Computed values

Crystal & Space group & Theory & Result \\
\hline
Fe4Pt3CuNi & Cm, No. 8 & PBEsol & mean nearest-neighbour (NN) distance of nickel for a coordination number of 12 2.607 angstrom; mean nearest-neighbour (NN) distance of copper for a coordination number of 12 2.619 angstrom \\
FePtMn3Ni3 & Pm, No. 6 & PBEsol & mean nearest-neighbour (NN) distance of nickel for a coordination number of 12 2.573 angstrom; mean nearest-neighbour (NN) distance of manganese for a coordination number of 12 2.586 angstrom \\